According to r²SCAN, the zinc-arsenic pair (Zn(Si)–As(Si)) in diamond cubic Si (lowest-energy configuration for each charge state) has an E(0/−) - E_VBM of 0.17 eV, a pressure coefficient of ε(0/-1) − EV of -3 meV/GPa and a pressure coefficient of EC − ε(0/-1) of -14 meV/GPa.
According to HISS, Al_In + H near the interface of amorphous HfO₂ on amorphous In₃GaZn₂O₈ (within non-crystalline In₃GaZn₂O₈, 1.5 Å from interface no. 1) (remark: one site in one model; the passivant doesn't stay bonded at the defect; its depth differs with its charge; not checked against measurements) has an energy gain on capture of a free H atom (positive if bound) without change of the charge state +1 of 5.01 eV, a H binding energy with EF at midgap of a-In₃GaZn₂O₈ (free-atom reference, positive = bound) of 4.43 eV and a H binding energy with EF at the conduction band edge of a-In₃GaZn₂O₈ (free-atom reference, positive = bound) of 2.84 eV.
At the r2SCAN+rVV10//rev-vdW-DF2 level, the reaction Pt(CH3)2(cod)(g) + 2 SiH3Cl(g) → PtSi(s) + SiCl2(g) + 4 C2H2(g) + 5 H2(g) + 2 CH3(g) (cod: 1,5-cyclooctadiene) (remark: this method missed its lab check, putting depositions too far uphill) shows a reaction energy without zero-point or thermal corrections of 13.41 eV, a free energy change of the reaction at 200 °C, 1 bar of each gas of 5.79 eV, a free energy change of the reaction at 300 °C, 1 bar of each gas of 4.45 eV and a free energy change of the reaction at 400 °C, 1 bar of each gas of 3.10 eV.
At the r2SCAN+rVV10 level, the reaction Si-N + H2 → Si-H + H-N of one molecule with one Si-N bond in amorphous-phase Si₂N₂O (a single 1.69 Å bond taken as typical, Si under attack has 1 Si–O and 3 Si–N bonds, leaving N bridges 3 Si with angles of 90° and 156° to the attacked bond) (remark: this method missed its lab check on reaction energies; a learned potential made the glass; the attacked bond doesn't fully break) shows a ΔrE relative to the infinitely separated molecule and glass, negative if exoergic of 2.13 eV.
According to r2SCAN ΔSCF on r2SCAN+rVV10 geometries, an N atom (bonded to 2 C and Si, and to Zr of the surface; one of 2 alike) of intact adsorbed SiMe2(NMe2)2 on bare monoclinic ZrO2(-111) (coverage 0.75 per nm²) (remark: its lab check passed, but had no case like this) has a N 1s core-level binding energy (CLBE, from the surface's pre-adsorption vacuum level, aligned to one measured peak) of 404.47 eV.
According to LDA, ML SnSe (structure type: SnS) (ε_armchair = +2%, zigzag axis fixed, relaxed from a polar configuration) (remark: not checked against measurements) has a lattice period along the armchair axis of 4.281 angstrom, a lattice constant along the zigzag direction of 4.198 angstrom, a thickness measured from the bottom atomic plane to the top atomic plane of 2.70 angstrom, an in-plane polar displacement of the cations along the armchair (AC) direction of 0.149 angstrom, an in-plane dipole moment per unit area (2D polarization) of 150 pC/m and a mean effective charge of a metal cation over its polar off-centre shift of 5.6 e.
At the RPBE on r2SCAN+rVV10 geometries level, one K atom on free-standing graphene with a Stone-Wales defect (remark: the same calculation in r2SCAN+rVV10 missed its lab check) shows a depth of the deepest binding site below the free-atom energy (positive if bound) of 1.32 eV, a transition-state energy for penetration relative to the free atom of 10.63 eV, an energy at the global minimum site vs. adatom on the pristine sheet of -0.43 eV and an energy difference between the penetration transition state and an adatom on the pristine sheet, positive if the transition state is higher of 11.51 eV.
According to r2SCAN+rVV10//rev-vdW-DF2, the reaction Mo(PhEt)* + O* → Mo* + cyclo[C(CH2CH3)(O)CHCHCHCHCH]* on Mo(321) (PhEt: ethylbenzene) (remark: the same calculation in rev-vdW-DF2 missed its lab check; the saddle is only one stage's, and another may be higher; the barrier may be too low, as DFT didn't follow the whole path; DFT didn't follow the whole path) has a ΔE‡ from the separately adsorbed reactants of 2.60 eV.
At the r²SCAN level, the hydrogen-boron pair (Hᵢ–B(Mg)) in rocksalt MgO (charge 0, C3v symmetry, local vibrational mode: the 4th highest of 4, 2-fold degenerate) (remark: its lab check passed, but had no case like this) shows a harmonic wavenumber ν̃ of 761 cm^-1 and a mode wavenumber in the harmonic approximation (defect B as B-10 rather than B-11) of 781 cm^-1.
At the ωB97M-V//ωB97X-D3(BJ) level, Br⁻ formation by electron impact on gas-phase InOBr (ion-pair channel, with InO⁺ left as a weakly bound complex) (remark: not checked against measurements) shows a 0 K thermochemical threshold energy of 8.22 eV.
According to ωB97M-V/C-PCM//B3LYP-D4 with no outer waters, the binding of the C₇H₅N₂⁻ anion to [Zn(H₂O)₆]²⁺ yielding [Zn(C₇H₆N₂)(OH)(H₂O)₂]⁺ + 3 H₂O in water (ligand, in any protonation state: benzimidazole) (remark: the same calculation in ωB97M-V/SMD missed its lab check) has a log₁₀ K_bind (25 °C) of 13.3.
At the r²SCAN level, a Ga atom (neighbours O at 1.85, 1.95, 1.97 and 2.01 Å; nearest metal Ga at 2.88 Å; 1.67 Å from the defect) with the most spin in its sphere at an O vacancy (charge +1; the missing O was bonded to 3 Ga; nearest metals Ga at 1.7 Å, Ga at 1.9 Å, Ga at 2.5 Å, Ga at 3.0 Å and Ga at 3.5 Å) in Ga₂O₃ with an amorphous structure (remark: a learned potential made the glass; this form is never the stable one in HSE06) shows an integrated s spin density within the atom's PAW sphere of 0.072 electrons, an on-site p spin magnetisation within the PAW radius of 0.082 electrons and a d-projected spin population within the atomic PAW sphere of 0.011 electrons.
At the DD-PBE0 level, H_i in a-Ga-Zn-O (Ga:Zn = 1:5) (mean value over the sites) (remark: a learned potential made the glass; leaves out levels buried in the valence band, so may be too shallow) shows a position of the filled H Kohn–Sham state relative to the CBM at charge -1 of -3.11 eV.
According to r2SCAN-D4//ωB97X-D3(BJ), the gas-phase dissociative electron attachment e⁻ + MoO2Cl2(SMe2) → MoO2Cl(SMe2)⁻ + Cl (remark: not checked against measurements) has a 0 K thermochemical threshold energy of 2.03 eV.
According to r2SCAN + Boltzmann transport with a constant mean free path, Y3Zn11 in Immm (r2SCAN structure, axes a < b < c) (remark: this method missed its lab check; a component's sign depends on the scattering that is assumed) has an ordinary RH at 295 K (H ∥ a, low-field limit, negative if electron-like) of 4.12 ×10⁻¹⁰ m³/C, an ordinary Hall effect (OHE) coefficient in a weak b-axis magnetic field at 295 K (negative for electrons) of 0.135 ×10⁻¹⁰ m³/C, an ordinary part of the weak-field Hall coefficient at 295 K for H//c (RH < 0 if electron-like) of 0.779 ×10⁻¹⁰ m³/C and an orientation-averaged normal Hall coefficient at 295 K (low field, negative for n-type conduction) of 1.68 ×10⁻¹⁰ m³/C.
According to LC-ωPBE-D3(BJ)/SMD//B3LYP-D4, the Si-O bond-breaking reaction in wet etching of As-doped oxide (modeled as a Si(OH)₃-OAs(OH)₂ cluster) by aqueous OH⁻ (extra explicit waters: 3, etchant: 1 M, mechanism: associative) (remark: this method missed its lab check) has a free energy of the pre-reaction complex with respect to the isolated reactants at 25 °C of -12.5 kJ/mol, a Gibbs free energy of the first transition state (Si-O bond formation and H transfer) relative to the separated reactants at 25 °C of 26.1 kJ/mol, a Gibbs free energy of the intermediate (adduct) relative to the separated reactants at 25 °C of 11.6 kJ/mol, a Gibbs free energy of TS2 (Si–O bond cleavage) relative to the separated reactants at 25 °C of 25.4 kJ/mol and a product-complex free energy at 25 °C, referenced to the free reactants of -4.3 kJ/mol.
According to PBE0-D3(BJ) on r2SCAN+rVV10 geometries, one N2 molecule in normal-density SiO₂ continuous random network generated by bond switching (remark: not checked against measurements; the glass is a bond-switching model) has a solution energy at the most stable site (relative to the free gas, negative if bound, median of 5 cells) of -0.27 eV.
At the r2SCAN+rVV10 level, Ti-doped polar orthorhombic Hf₀.₅Zr₀.₅O₂ (Pca2₁) with Ti on 6.25% of cation sites (coherent with the (111) plane of the polar phase at -3% biaxial strain, in its own most stable orientation, one SQS supercell (Hf₁₅Zr₁₅Ti₂O₆₄)) (remark: not checked against measurements) shows a pseudocubic lattice parameter, shortest axis of 4.977 angstrom, a pseudocubic lattice parameter bpc, with apc ≤ bpc ≤ cpc of 4.991 angstrom and a longest cell edge in the pseudocubic setting of 5.169 angstrom.
At the transition-state theory on rev-vdW-DF2//r2SCAN+rVV10 level, HfCl4 adsorbed on a full inhibitor layer of acetylacetone (enol) (bound by Hacac + OH* → C5H7O2* + H2O; 3.1 per nm²) on amorphous Ta2O5 with 4.7 OH per nm² (1.27 nm² cell, gas at 10 Pa) (remark: not checked against measurements; one patch of a glass that a learned potential made; the slab has a lower form; with estimated vibrations) shows a log10 of the equilibrium site occupancy (fraction of sites) by the intact molecule at 250 °C, neglecting reactions of -0.1.
According to r²SCAN, H_i in a-In-Ga-Zn-O (In:Ga:Zn = 4:1:1) (q = +1, hydroxyl site: O coordinated by Zn (2.05 Å), In (2.16 Å), In (2.16 Å), next O 1.57 Å away from H) (remark: a learned potential made the glass; this method's wavenumbers just missed their lab check) has a harmonic O-H stretching frequency of 2745 cm^-1, an O-H bond length of 1.015 angstrom and a net charge on H by Bader partitioning of 0.61 e.
At the PBE0-D3(BJ)/SMD//B3LYP-D4 level, the aqueous cleavage of the Si-Si bond of SiH2(OH)-SiH2BH3⁻ (a cluster model of boron-doped silicon) by HF2⁻ (3 further explicit waters, etchant at 1 mol/L, associative path) (remark: this method missed its lab check; no saddle was found, so a constrained structure stands in for it; continuum solvation is poor at so high a charge) shows a Gibbs free energy of the first transition state (Si-F bond formation) relative to the separated reactants at 25 °C of 56.1 kJ/mol.
At the ωB97X-D3(BJ) level, gaseous MnH⁺ (sextet, cation of: manganese monohydride) shows a Hirshfeld charge q(Mn) of 1.04 e, a Hirshfeld charge q(H) of -0.04 e, a net Hirshfeld spin population at the Mn site of 5.00 and a net Hirshfeld spin population at the H site of 0.00.
At the B2GP-PLYP-D3(BJ)//ωB97X-D3(BJ) level, the gas-phase electron-impact dissociative ionization SiHF₂Cl + e⁻ → H⁺ + SiF₂Cl + 2e⁻ (remark: not checked against measurements) shows a 0 K thermochemical threshold energy of 17.62 eV.
According to r²SCAN, W in Im3̄m (stretched along [100] with all other stress components relaxed to a constant 4 GPa hydrostatic pressure, stress and strain in excess of their hydrostatic values) has a transverse strain along [010] at 1% tensile strain of -0.3 %, a transverse strain along [010] at 2.5% tensile strain of -0.7 %, a transverse strain along [010] at 5% tensile strain of -1.3 %, a transverse strain along [010] at 7.5% tensile strain of -2.0 %, a transverse strain along [010] at 10% tensile strain of -2.8 % and a transverse strain along [010] at 12.5% tensile strain of -3.6 %.
According to r²SCAN, an O atom (bonded to 4 In at 2.09 to 2.36 Å) in amorphous oxide of In and Zn in the atomic ratio 5:1 (non-defective cell, melt-quench realization 1) (remark: such values missed their lab check; a learned potential made the glass) has a C_Q(¹⁷O) of 2.20 MHz and an asymmetry parameter of the nuclear quadrupole interaction of 0.79.
At the r2SCAN+rVV10 with PBEsol's Born charges and ε∞ level, TiO₂ in the rutile structure with Ti partially replaced by In and Sb (4 and 4, respectively, in 8 formula units) (lowest arrangement found, stress-free, space group P-421m, the ideal rutile cell's axes a ≤ b, single domain at 0 K and fixed strain) (remark: this method missed its lab check; undoped rutile TiO2 comes out much too soft) shows a b-axis relative permittivity between −1 and +1 MV/cm of 13.7, a b-axis polarization induced by an electric field of 1 MV/cm of 1.13 μC cm⁻² and an energy-storage density W at E = 1 MV/cm (E ∥ b) of 0.57 J/cm³.
According to unimolecular rate theory on PBE0-D3(BJ), gaseous NiF2 (10 Pa in 100 Pa N₂) (remark: the same calculation in ωB97M-V missed its lab check on main-group rates) has an upper bound on the total one-step unimolecular decomposition rate constant, as log10(k/s⁻¹), at 100 °C of -55.9, an upper bound on the total one-step unimolecular decomposition rate constant, as log10(k/s⁻¹), at 200 °C of -41.8, an upper bound on the total one-step unimolecular decomposition rate constant, as log10(k/s⁻¹), at 300 °C of -32.6 and an upper bound on the total one-step unimolecular decomposition rate constant, as log10(k/s⁻¹), at 400 °C of -26.2.
According to harmonic transition-state theory on RPBE//rev-vdW-DF2, the reaction CH3CH2OH* → CH3CH2O* + H* on Ru(0001) precovered with 1.9 (Cp) per nm² (1.59 nm² cell) has a log10 kb (s⁻¹ per site, unit coverages) at 300 °C of 4.5.
According to HSE06 on r2SCAN geometries, a Zn atom (bonded to 4 O; 2.13 Å from the defect) at an O vacancy holding one H (charge -1; as H on metal; the missing O was bonded to 1 Ga and 3 Zn; nearest metals Ga at 1.7 Å, Zn at 1.8 Å, Zn at 2.1 Å, Ga at 3.7 Å and In at 3.7 Å) in low-density non-crystalline InGaZnO₄ (mass density 4.75 g/cm³) (remark: such values missed their lab check; a learned potential made the glass; it may ionize in a larger cell; metals trap two of the electrons, and in HSE06 such forms are almost never as stable as charge +1) has a zinc-67 quadrupolar coupling C_Q of 23.5 MHz.
At the RPBE//r2SCAN+rVV10 level, the ligand transfer F* + TiCl4 → Cl* + TiFCl3, which hands Cl to the added Al atom (originally bonded to 5 F) on (011̄2) face of α-AlF₃ after addition of one AlF₃ formula unit (surface area of 1.92 nm² per cell) (remark: r2SCAN+rVV10 missed its lab check on barriers; a higher saddle may lie on the way; a lower path may exist; the barrier may be largely the molecule's release from another site) shows an activation barrier relative to the adsorbed state of 0.65 eV, an ETS relative to the separated reactants of 0.69 eV, an ETS − E_products(ads) of 1.05 eV and an overall barrier height with desorption, max(Ej − Ei) for state j after state i of 0.69 eV.
At the RPBE on rescaled r2SCAN geometries level, a freestanding 0.19 nm (100) film of Rh in Fm3̄m (thickness 1 ML, temperature 300 K, current direction [011]) (remark: not checked against measurements) shows a ballistic Landauer conductance per unit width at μ − EF = -0.2 eV of 6.93 G₀/nm, a ballistic Landauer conductance per unit width at μ − EF = -0.1 eV of 6.71 G₀/nm, a ballistic Landauer conductance per unit width at μ − EF = +0.1 eV of 6.15 G₀/nm and a ballistic Landauer conductance per unit width at μ − EF = +0.2 eV of 5.90 G₀/nm.
According to LDA, monoclinic P21/c Hf₀.₅Zr₀.₅O₂ with uncompensated V_O on 1.56% of the O sites (coherent with the (111) plane of the polar phase at +2% biaxial strain, in its own most stable orientation, one SQS supercell (Hf₁₆Zr₁₆O₆₃)) (remark: not checked against measurements) has a pseudocubic lattice parameter, shortest axis of 4.900 angstrom, a pseudocubic lattice parameter bpc, with apc ≤ bpc ≤ cpc of 5.046 angstrom and a longest cell edge in the pseudocubic setting of 5.282 angstrom.